Calculated properties

1. tetragonal Pd8Au in I4/mmm, neutral vacant palladium site (next to 2 Au and 10 Pd), supercell size: 27 atoms, chemical potential limit: Au-rich: BEEF-vdW (remark: doubtful: it includes the strain energy of another functional's geometry) E_f 0.89 eV
2. cubic CaMn7O12 in Im-3, neutral vacant manganese site (6-fold site), pure-element reservoirs, 40-atom supercell: hybrid DFT (HSE06) (remark: not the ground state; doubtful: it includes the strain energy of another functional's geometry) E_f 4.88 eV